## amorphous In-Zn oxide (In:Zn = 2:1), O atom (bonded to 3 In and 1 Zn at 1.96 to 2.21 Å), defect-free, quenched sample 4
DFT (r2SCAN) results
remark: such values missed their lab check; a learned potential made the glass
C_Q (e²qQ/h) of ¹⁷O: 1.76 MHz
ηQ: 0.56